Compound; System; Method; Remark; ΔEa,app (covered − clean), with gas-phase reference states [eV]
surface reaction CH₃CH(CH₃)OH(ads) → CH₃CH(CH₂)OH(ads) + H(ads) on Mo(110) precovered with 2.3 ethylcyclopentadienyl groups per nm²; 1.75 nm² surface supercell; optB88-vdW//rev-vdW-DF2; "the same calculation in rev-vdW-DF2 missed its lab check on clean surfaces' barriers; the clean surface's cell may differ in width"; 0.65
reaction Ru(EtCp)(dmpd)* → Ru(EtCp)* + dmpd* on Ru(10-15) precovered with 5.9 NH per nm²; 1.69 nm² cell, dmpd: 2,4-dimethylpentadienyl; rev-vdW-DF2; "this method missed its lab check on clean surfaces' barriers; the layer rearranges into a higher form than its reference, and a lower one may exist; the search may have missed a lower arrangement of the layer; the clean surface was searched harder than the layer"; 2.65
reaction SiH₄* → SiH₃* + H* on Si-terminated tetragonal WSi₂(112) precovered with 4.8 CH₃ per nm²; 1.24 nm² surface supercell; rev-vdW-DF2; "this method missed its lab check on clean surfaces' barriers; the saddle is mainly another motion than the bond's breaking; it binds differently on the clean surface"; 0.36
Al(CH₃)₂Cl(ads) → Al(CH₃)₂(ads) + Cl(ads) on Al₃Ta(110) (Al termination, Al precoverage 17.2 nm⁻²); 1.4 nm² surface supercell; r²SCAN+rVV10//rev-vdW-DF2; "the same calculation in rev-vdW-DF2 missed its lab check on clean surfaces' barriers; the clean surface was searched harder than the layer; the clean surface's value is doubtful"; 0.39
SiH₄* → SiH₃* + H* step on CsCl-type RuSi(110) with Ru/Si termination and a tmm precoverage of 2.1 nm⁻²; 0.97 nm² cell, tmm: trimethylenemethane; r²SCAN+rVV10//rev-vdW-DF2; "the same calculation in rev-vdW-DF2 missed its lab check on clean surfaces' barriers; the clean surface's value is doubtful"; -0.05
the reaction SiH4* → SiH3* + H* on Si-terminated tetragonal MoSi2(112) precovered with 9.7 CO per nm²; 1.24 nm² cell; r²SCAN+rVV10//rev-vdW-DF2; "the same calculation in rev-vdW-DF2 missed its lab check on clean surfaces' barriers; the layer has a lower arrangement that the search missed; the surface itself rearranges; may include a further rebuilding of the surface; it binds differently on the clean surface; the top lies below the separated reactants or products"; 0.50
the reaction CH3OH* → CH3* + OH* on Ir(211) precovered with 1.6 (EtCp) per nm²; 1.82 nm² cell; rev-vdW-DF2; "this method missed its lab check on clean surfaces' barriers; the clean surface's cell may differ in width"; 0.06
reaction CO2* → CO* + O* on Ni-terminated δ-Ni2Si(100) (axes b < a < c) precovered with 5.7 CO per nm²; 1.05 nm² surface supercell; RPBE//rev-vdW-DF2; "the layer rearranges into a higher form than its reference, and a lower one may exist; it binds differently on the clean surface"; 0.41